Crystal, Functional, Remark, Result
CaF2(110) covered by TiAl(101), r²SCAN+rVV10 with HSE06 band edges, -, electron barrier 2.76 eV
interface between a-Ti0.9Ta0.1O1.76N0.2 and GaN, dielectric-dependent PBE0, a learned potential made the glass, theoretical insulator gap 4.019 eV
La2Si2O7(001) [P2_1/c]/Ru(10-10) [P6_3/mmc] junction, r²SCAN+rVV10, this method missed its lab check, static permittivity of the film along the normal 10.8
Ge(110) [Fd-3m]/Ga2AsP(100) [P-4m2] [zincblende (110)] heterointerface, hybrid DFT (HSE06), not checked against measurements, valence offset (film less substrate) 0.79 eV; conduction offset (film less substrate) -0.27 eV
In0.0625Al0.3125Ga0.625N/GaN heterojunction on GaN(0001), HSE06 + spin-orbit coupling, this method failed a lab check: barrier for holes, hole barrier from the first layer into the second -0.084 eV
RuO2(101) [P4_2/mnm] on top of Bi2MoO6(110) [Pca2_1], r²SCAN+rVV10 with HSE06 band edges, this method failed a lab check: a barrier's change between two metals on one substrate, electron barrier 0.80 eV; hole barrier 2.25 eV
"ZrSi2/Si(110) metal-semiconductor junction, with interfacial Mo", r²SCAN with HSE06 band edges, this method failed its lab check, electron barrier 0.52 eV; hole barrier 0.59 eV
CaZrO3(001) [Pnma]/CoCr2O4(110) [Fd-3m] heterointerface, r²SCAN+rVV10 with HSE06 band edges, -, valence offset (film less substrate) -1.72 eV; conduction offset (film less substrate) 0.06 eV
Pnma GaO2H(100) on Ia-3 Gd2O3(110), r²SCAN+rVV10 with HSE06 band edges, 4f levels left out, valence offset (film less substrate) -1.40 eV; conduction offset (film less substrate) -1.26 eV
"a-HfO2/largely disordered AlZn interface, interfacial oxygen 2 nm⁻²", DFT (r2SCAN), a learned potential made the glass; this method failed its lab check, effective work function 3.642 eV
YB6(111) [Pm-3m]/MgPSe3(0001) [R-3] junction, r²SCAN+rVV10, -, shortest distance across 2.99 Å; interface dipole 0.36 eV
"a-Al2O3/crystalline HfMoN2 interface, interfacial oxygen 7 nm⁻²", DFT (r2SCAN), a learned potential made the glass, work function of the parted electrode 5.634 eV